- aqueous [Pt(C3H4N2)(OH)4(H2O)], octahedral, singlet, ligand bound by 1 ring N, protonated at ring N; ligand, in any protonation state: pyrazole: B3LYP-D4/C-PCM with 12 explicit outer waters mean bond length from Pt to the ligand's ring N 2.037 Å, mean bond length from Pt to hydroxide 2.006 Å, mean bond length from Pt to water 2.074 Å, number of hydrogen bonds donated to the outer waters 5, number of hydrogen bonds accepted from the outer waters 6